compound, symmetry, case, method, result
Sc4SeS3, P6_3/mmc, -, r²SCAN, superconducting gap 0.029 meV; London penetration depth 79 nm; coherence length 2100 nm; Sommerfeld coefficient with phonon enhancement 10 mJ/(K² mol of formula units); states of both spins at Fermi level 0.39 per eV per atom; plasma energy 2.9 eV
BiCa2SrN, P4/mmm, temperature: 600 K, r2SCAN+rVV10, frequency below which heat is carried (50%) 74 cm-1; frequency below which heat is carried (90%) 269 cm-1